Q: What does r2SCAN give for CuAl [P2₁3] (remark: elastically unstable)?
A: The ρ_calc is 5.64 g/cm³.
As measured, CuAl (body-centered orthorhombic) has a density of 5.13 g/cm³.

Task: estimate the r2SCAN result for Ca₅Cu₂Ga [I4/mcm].
Answer: mean atomic volume 27.4 Å3/atom